Computed values

According to r²SCAN+rVV10, the ligand transfer F* + Ga(CH3)3 → CH3* + GaF(CH3)2, which hands CH3 to a top In atom (originally bonded to 6 F) on InF3(01-12) (simulation cell with a 1.17 nm² cross-section parallel to the surface) (remark: not checked against measurements) has an energy of the most strongly bound state found (relative to the separated reactants) of -1.95 eV and a reaction energy (from the most strongly bound state found to the separated products) of 2.23 eV.

At the rev-vdW-DF2//r²SCAN+rVV10 level, the ligand transfer F* + AlF(CH3)2 → CH3* + AlF2(CH3), which hands CH3 to a top Zn atom (originally bonded to 4 F and 1 O) on fluorinated hexagonal wurtzite (P6_3mc) ZnO(10-10) with 11.9 F/nm² (simulation cell with a 1.34 nm² cross-section parallel to the surface) (remark: not checked against measurements; the surface is metastable, as it has a lower form) shows an energy of the most strongly bound state found (relative to the separated reactants) of -2.26 eV and a reaction energy (from the most strongly bound state found to the separated products) of 1.76 eV.

According to HSE06-D3(BJ)//r²SCAN+rVV10, the ligand transfer F* + BBr3 → Br* + BFBr2, which hands Br to the added Al atom (originally bonded to 5 F) on α-AlF3(01-12) carrying one AlF3 adspecies (simulation cell with a 1.92 nm² cross-section parallel to the surface) (remark: not checked against measurements) has an energy of the most strongly bound state found (relative to the separated reactants) of -1.47 eV and a reaction energy (from the most strongly bound state found to the separated products) of 1.09 eV.

According to rev-vdW-DF2//r²SCAN+rVV10, the ligand transfer F* + NbCl5 → Cl* + NbFCl4, which hands Cl to a top Ga atom (originally bonded to 3 F and 2 O) on surface-fluorinated β-Ga2O3(010), 11.6 F nm⁻² (simulation cell with a 1.37 nm² cross-section parallel to the surface) (remark: not checked against measurements; the surface is metastable, as it has a lower form) has an energy of the most strongly bound state found (relative to the separated reactants) of -2.21 eV.